Simulation summary

Formula  Space group  System  Functional  Remark  Result
LiPd2Ag3 (001) surface  P4/mmm, No. 123  sites: 1  RPA, on RPBE's structures  -  E_ads(O) from the RPA 1.61 eV; OH adsorption energy (RPA) 0.28 eV; atomic oxygen adsorption energy minus OH adsorption energy within the random-phase approximation (RPA) 1.33 eV
alpha-Sr2GeN2 (001) surface  -  -  r²SCAN  -  surface formation energy 0.52 J/m²
CsTmSiS4  P212121, No. 19  -  HSE  4f levels left out  calculated band-gap energy 4.03 eV
Sc3Rh5B2  P4/mbm, No. 127  -  r²SCAN+rVV10  -  modulus of rigidity 96 GPa; elastic modulus 247 GPa
kappa-phase Hf9W4B  -  -  r²SCAN  -  total magnetic moment per atom 0.00 μ_B/atom
CaTi2N3 (01-11) surface  P-3m1, No. 164  -  r²SCAN  -  work function 1.44 eV
BaMg6Si2  P4/mmm  (112) surface  r²SCAN  -  surface formation energy 0.73 J/m²
TaCuGa2  P4/mmm, No. 123  -  revTPSS  -  total magnetic moment per atom 0.00 μ_B/atom